With r2SCAN, we obtain for an In atom (bonded to 6 O at 2.08 to 2.36 Å) in a-InGaZnO4 model prepared by cooling at 270 K/ps (quenched, defect-free, sample ID 7) (remark: such values missed their lab check, which had only other elements; a learned potential made the glass; the sign means little, as η is near 1) a ¹¹⁵In NMR quadrupolar coupling parameter C_Q of 185 MHz and an EFG tensor asymmetry of 0.94.
Calculations on an In atom (bonded to 5 O; 3.71 Å from the defect) at interstitial H (charge -1; as H on metal; nearest metals In at 1.8 Å, Ga at 2.7 Å, In at 2.9 Å, Ga at 3.3 Å and Ga at 3.7 Å) in amorphous In-Ga-Zn oxide (In:Ga:Zn = 2:2:1) with r2SCAN (remark: such values missed their lab check, which had only other elements; a learned potential made the glass; usually not the lowest form at this charge; includes a lasting rearrangement of the glass) yield a ¹¹⁵In NMR quadrupolar coupling parameter C_Q of -312 MHz and an EFG tensor asymmetry of 0.29.
With LAK on r²SCAN geometries, we obtain for an In atom (bonded to 5 O; to 6 O without the defect; 2.83 Å from the defect) at an O vacancy holding one H (charge +1; as H on metal; the missing O was bonded to 3 In and 1 Ga; nearest metals In at 2.2 Å, In at 2.3 Å, Zn at 2.8 Å, In at 2.8 Å and Ga at 3.3 Å) in amorphous In-Ga-Zn oxide (In:Ga:Zn = 4:1:1) (remark: such values missed their lab check, which had only other elements; a learned potential made the glass) a ¹¹⁵In NMR quadrupolar coupling parameter C_Q of 135 MHz.
With r²SCAN with semicore states, we obtain for an In atom (bonded to 6 O at 2.09 to 2.21 Å) in amorphous In-Ga-O with In:Ga = 3:1 (quenched, defect-free, sample ID 1) (remark: such values missed their lab check, which had only other elements; a learned potential made the glass) a ¹¹⁵In NMR quadrupolar coupling parameter C_Q of 159 MHz.
Calculations on an In atom (bonded to 5 O; 3.34 Å from the defect) at an O vacancy holding one H (charge -1; as H on metal; the missing O was bonded to 4 In; nearest metals In at 1.7 Å, In at 1.9 Å, In at 2.2 Å, In at 3.1 Å and In at 3.7 Å) in In-Ga-Zn oxide (amorphous, 10:1:1 metal atomic ratio) with HSE06 on r²SCAN geometries (remark: such values missed their lab check, which had only other elements; a learned potential made the glass; it may ionize in a larger cell; metals trap two of the electrons, and in HSE06 such forms are almost never as stable as charge +1) yield a ¹¹⁵In NMR quadrupolar coupling parameter C_Q of -226 MHz.
Calculations on an In atom (bonded to 6 O; 2.90 Å from the defect) at interstitial H (charge +1; as a hydroxyl; nearest metals Zn at 2.2 Å, Ga at 2.5 Å, In at 2.6 Å, In at 2.9 Å and In at 2.9 Å) in In-Ga-Zn oxide (amorphous, 3:1:2 metal atomic ratio) with HSE06 on r²SCAN geometries (remark: such values missed their lab check, which had only other elements; a learned potential made the glass) yield a ¹¹⁵In NMR quadrupolar coupling parameter C_Q of -293 MHz.
Calculations on an In atom (bonded to 6 O; 2.49 Å from the defect) at interstitial H (charge -1; as a hydroxyl; nearest metals In at 2.5 Å, Zn at 2.7 Å, In at 2.7 Å, In at 2.8 Å and In at 3.1 Å) in In-Ga-Zn oxide (amorphous, 3:1:1 metal atomic ratio) with LAK on r²SCAN geometries (remark: such values missed their lab check, which had only other elements; a learned potential made the glass; it may ionize in a larger cell; metals trap two of the electrons, and in HSE06 such forms are almost never as stable as charge +1; includes a lasting rearrangement of the glass) yield a ¹¹⁵In NMR quadrupolar coupling parameter C_Q of -138 MHz.
With LAK on r²SCAN geometries, we obtain for an In atom (bonded to 5 O; 3.35 Å from the defect) at an O vacancy (charge 0; the missing O was bonded to 1 In, 1 Ga and 1 Zn; nearest metals Ga at 1.4 Å, Zn at 2.0 Å, In at 2.0 Å, In at 3.3 Å and Zn at 3.4 Å) in In-Ga-Zn oxide (amorphous, 2:3:1 metal atomic ratio) (remark: such values missed their lab check, which had only other elements; a learned potential made the glass) a ¹¹⁵In NMR quadrupolar coupling parameter C_Q of -196 MHz.